At the DFT (r2SCAN) level, a Zn atom (with a share of the trapped electrons; neighbours O at 1.91 and 2.03 Å; nearest metal Ga at 2.50 Å; 1.75 Å from the defect) at an O vacancy (charge 0; the missing O was bonded to 1 Ga and 3 Zn; nearest metals Zn at 1.7 Å, Ga at 1.8 Å, Zn at 2.2 Å, Zn at 3.3 Å and Zn at 3.5 Å) in InGaZnO$_{4}$ in a low-density amorphous state at 5.53 g/cm³ (remark: such values missed their lab check; a learned potential made the glass) shows a quadrupole coupling C_Q of ⁶⁷Zn of 38.0 MHz and a field-gradient asymmetry η of 0.61.